{"formula": "dhcp palladium", "case": "+0.8% uniaxial strain along [11-20]", "xc": "GFN1-xTB (tight binding)", "softest optical mode frequency at q = 0 (negative if unstable) [cm^-1]": 38.27}